DFT results

Calculations on a nearest-neighbor Sc_Si–N_C pair in 4H-SiC (in its lowest form at each charge) with DD-r2SCAN (remark: not checked against measurements) yield a relaxation volume in charge state 0 of 6.4 Å^3, a slope of the defect formation energy versus biaxial strain in the (001) plane (tensile positive) for charge state 0 of -239 meV/%, a minimum ∂E_form/∂ε over orientations, uniaxial tension along [100] with lateral relaxation, charge state 0 of -111 meV/% and a strain derivative of the defect formation energy for uniaxial stress along [100] (tensile strain positive), charge state 0, maximum over defect orientations of -63 meV/%.

With HSE06, we obtain for Ba on Hf's site next to N on O's site in monoclinic HfO2 [P21/c] (in its lowest form at each charge) (remark: not checked against measurements) a relaxation volume of the defect with charge +3, electron chemical potential at the VBM of 17.7 Å^3, a relaxation volume in charge state +3 with the Fermi level at the conduction band minimum of 17.9 Å^3, a dΔE_f/dε for (001) in-plane biaxial strain (positive in tension), q = +3, εF = 0 at the VBM of -302 meV/% and a first derivative of the defect formation energy with respect to tensile strain, [100] uniaxial stress, q = +3, Fermi level pinned at the top of the valence band of -38 meV/%.

With r2SCAN, we obtain for Ca on Al's site next to interstitial H in alpha-Al2O3 [R-3c] (in its lowest form at each charge) (remark: not checked against measurements) a relaxation volume in charge state 0 of 14.8 Å^3, a slope of the defect formation energy versus biaxial strain in the (001) plane (tensile positive) for charge state 0 of -409 meV/%, a minimum ∂E_form/∂ε over orientations, uniaxial tension along [100] with lateral relaxation, charge state 0 of -157 meV/% and a strain derivative of the defect formation energy for uniaxial stress along [100] (tensile strain positive), charge state 0, maximum over defect orientations of -123 meV/%.

Calculations on As on Ga's site next to Be on Ga's site in zinc-blende GaAs [F-43m] (in its lowest form at each charge) with r2SCAN yield a relaxation volume of the defect with charge -1, electron chemical potential at the VBM of -1.7 Å^3, a relaxation volume in charge state -1 with the Fermi level at the conduction band minimum of -19.5 Å^3, a minimum dE_f/dε over defect orientations for biaxial tensile strain in the (001) plane, q = -1, EF at the VBM of 7 meV/%, a maximum dE_f/dε over defect orientations for biaxial tensile strain in the (001) plane, q = -1, EF at the VBM of 10 meV/%, a strain sensitivity of the defect formation energy under [110] uniaxial tensile stress, signed minimum over orientations (q = -1, Fermi level at VBM) of -4 meV/% and a formation energy change per unit tensile strain under [110] uniaxial stress, highest value over orientations, q = -1, EF at the valence band maximum of 14 meV/%.

Calculations on B on Ga's site next to Cd on Ga's site in wurtzite GaN [P63mc] (in its lowest form at each charge) with HSEsol (remark: not checked against measurements) yield a relaxation volume in charge state 0 of -4.7 Å^3, a slope of the defect formation energy versus biaxial strain in the (001) plane (tensile positive) for charge state 0 of 96 meV/%, a minimum ∂E_form/∂ε over orientations, uniaxial tension along [100] with lateral relaxation, charge state 0 of 14 meV/% and a strain derivative of the defect formation energy for uniaxial stress along [100] (tensile strain positive), charge state 0, maximum over defect orientations of 61 meV/%.

With DD-r2SCAN, we obtain for Se on Si's site next to Se on Si's site in diamond cubic Si [Fd-3m] (in its lowest form at each charge) a relaxation volume of the defect with charge +1, electron chemical potential at the VBM of 10.5 Å^3, a relaxation volume in charge state +1 with the Fermi level at the conduction band minimum of 7.8 Å^3, a dΔE_f/dε for (001) in-plane biaxial strain (positive in tension), q = +1, εF = 0 at the VBM of -82 meV/%, a strain sensitivity of the defect formation energy under [110] uniaxial tensile stress, signed minimum over orientations (q = +1, Fermi level at VBM) of -76 meV/% and a formation energy change per unit tensile strain under [110] uniaxial stress, highest value over orientations, q = +1, EF at the valence band maximum of -1 meV/%.

Calculations on a nearest-neighbor La_Zr–C_O pair in monoclinic ZrO2 [P2_1/c] (in its lowest form at each charge) with HSE06 (remark: not checked against measurements) yield a relaxation volume of the defect with charge +3, electron chemical potential at the VBM of 13.5 Å^3, a relaxation volume in charge state +3 with the Fermi level at the conduction band minimum of 11.7 Å^3, a dΔE_f/dε for (001) in-plane biaxial strain (positive in tension), q = +3, εF = 0 at the VBM of -255 meV/% and a first derivative of the defect formation energy with respect to tensile strain, [100] uniaxial stress, q = +3, Fermi level pinned at the top of the valence band of 11 meV/%.

Calculations on Ca on Al's site next to Si on Al's site in wurtzite AlN [P63mc] (in its lowest form at each charge) with HSE06 (remark: not checked against measurements) yield a relaxation volume of the defect with charge +1, electron chemical potential at the VBM of 8.4 Å^3, a relaxation volume in charge state +1 with the Fermi level at the conduction band minimum of 15.4 Å^3, a dΔE_f/dε for (001) in-plane biaxial strain (positive in tension), q = +1, εF = 0 at the VBM of -106 meV/%, a strain sensitivity of the defect formation energy under [100] uniaxial tensile stress, signed minimum over orientations (q = +1, Fermi level at VBM) of -61 meV/% and a formation energy change per unit tensile strain under [100] uniaxial stress, highest value over orientations, q = +1, EF at the valence band maximum of -25 meV/%.

Calculations on one F atom captured by the V monovacancy in VC [Fm-3m] (F next to 5 V and 10 C, host C displaced off the lattice sites) with r2SCAN (remark: run without spin, though r2SCAN would give the crystal moments; rough, from a coarse k-mesh) yield a relaxation volume of 2.6 Å^3.